Computed values

interstitial H in non-crystalline Ga-Zn oxide of metal ratio Ga:Zn = 1:1, model 1 (162 atoms/cell) by HSE06 (relaxed in HSE06) + transition-state theory with r2SCAN prefactors (remark: a learned potential made the glass; the activation energy is too high, to judge by measurements) → log10 D_eff [cm²/s] (T = 100 °C, E_F = CBM, trapping at q = -1) -18.0, log10 D_eff [cm²/s] (T = 200 °C, E_F = CBM, trapping at q = -1) -14.3, log10 D_eff [cm²/s] (T = 300 °C, E_F = CBM, trapping at q = -1) -11.9, log10 D_eff [cm²/s] (T = 400 °C, E_F = CBM, trapping at q = -1) -10.2
interstitial hydrogen in amorphous indium gallium zinc oxide (In:Ga:Zn = 10:1:1), model 7 (177 atoms/cell) by HISS + transition-state theory with r2SCAN prefactors (remark: a learned potential made the glass; the activation energy is too high, to judge by measurements) → log10 diffusion coefficient (cm²/s) of the defect with charge +1 at T = 100 °C -21.3, log10 diffusion coefficient (cm²/s) of the defect with charge +1 at T = 200 °C -17.1, log10 diffusion coefficient (cm²/s) of the defect with charge +1 at T = 300 °C -14.2, log10 diffusion coefficient (cm²/s) of the defect with charge +1 at T = 400 °C -12.2
oxygen vacancy (V_O) in low-density amorphous InGaZnO4 (ρ = 5.53 g/cm³), model 8 (168 atoms/cell) by HISS + transition-state theory with r2SCAN prefactors (remark: a learned potential made the glass; not checked against measurements) → log10 D_eff [cm²/s] (T = 100 °C, E_F = CBM, trapping at q = 0) -32.2, log10 D_eff [cm²/s] (T = 200 °C, E_F = CBM, trapping at q = 0) -25.8, log10 D_eff [cm²/s] (T = 300 °C, E_F = CBM, trapping at q = 0) -21.6, log10 D_eff [cm²/s] (T = 400 °C, E_F = CBM, trapping at q = 0) -18.6
an O vacancy in amorphous In-Ga-Zn oxide (In:Ga:Zn = 2:1:3), mean over samples by DD-PBE0 + transition-state theory with r2SCAN prefactors (remark: a learned potential made the glass; not checked against measurements) → log10 D_eff [cm²/s] (T = 100 °C, E_F = CBM, trapping at q = 0) -20.6, log10 D_eff [cm²/s] (T = 200 °C, E_F = CBM, trapping at q = 0) -16.5, log10 D_eff [cm²/s] (T = 300 °C, E_F = CBM, trapping at q = 0) -13.8, log10 D_eff [cm²/s] (T = 400 °C, E_F = CBM, trapping at q = 0) -11.9
V_O in amorphous In-Ga-Zn-O (In:Ga:Zn = 4:2:3 at. ratio), model 3 (168 atoms/cell) by r2SCAN + transition-state theory (remark: a learned potential made the glass; not checked against measurements; corrected for the glass's own relaxation) → log10 diffusion coefficient (cm²/s) of the defect with charge +2 at T = 100 °C -19.7, log10 diffusion coefficient (cm²/s) of the defect with charge +2 at T = 200 °C -15.5, log10 diffusion coefficient (cm²/s) of the defect with charge +2 at T = 300 °C -12.8, log10 diffusion coefficient (cm²/s) of the defect with charge +2 at T = 400 °C -11.0
H_i in amorphous Ga2O3, model 8 (180 atoms/cell) by DD-PBE0 + transition-state theory with r2SCAN prefactors (remark: a learned potential made the glass; the activation energy is too high, to judge by measurements) → log10 diffusion coefficient (cm²/s) of the defect with charge +1 at T = 100 °C -19.1, log10 diffusion coefficient (cm²/s) of the defect with charge +1 at T = 200 °C -15.5, log10 diffusion coefficient (cm²/s) of the defect with charge +1 at T = 300 °C -13.1, log10 diffusion coefficient (cm²/s) of the defect with charge +1 at T = 400 °C -11.4
interstitial H in amorphous In-Zn oxide (In:Zn = 2:1), mean over samples by DD-PBE0 + transition-state theory with r2SCAN prefactors (remark: a learned potential made the glass; the activation energy is too high, to judge by measurements) → log10 D_eff [cm²/s] (T = 100 °C, E_F = CBM, trapping at q = -1) -18.8, log10 D_eff [cm²/s] (T = 200 °C, E_F = CBM, trapping at q = -1) -15.1, log10 D_eff [cm²/s] (T = 300 °C, E_F = CBM, trapping at q = -1) -12.7, log10 D_eff [cm²/s] (T = 400 °C, E_F = CBM, trapping at q = -1) -11.0
interstitial H in non-crystalline In-Ga oxide of metal ratio In:Ga = 1:5, model 3 (180 atoms/cell) by HSE06 (relaxed in HSE06) + transition-state theory with r2SCAN prefactors (remark: a learned potential made the glass; the activation energy is too high, to judge by measurements) → log10 diffusion coefficient (cm²/s) of the defect with charge +1 at T = 100 °C -22.5, log10 diffusion coefficient (cm²/s) of the defect with charge +1 at T = 200 °C -17.9, log10 diffusion coefficient (cm²/s) of the defect with charge +1 at T = 300 °C -14.9, log10 diffusion coefficient (cm²/s) of the defect with charge +1 at T = 400 °C -12.7